Calculated properties

monoclinic CoSe8Ti4 (No. 12)
functional: r2SCAN
remark: the magnetic order is undecided
magnetic moment: 0.11 μB/atom

trigonal Ag3STe (No. 147)
functional: r²SCAN+rVV10
formation energy: -0.06 eV/atom

tetragonal Ag2BeSnTe4 (No. 121), neutral v_Te center, Te-rich
functional: r²SCAN+rVV10
formation energy: 1.42 eV

triclinic BeCd8Se4Te12Zn7 (No. 1)
functional: HSEsol
magnetic moment: 0.00 μB/atom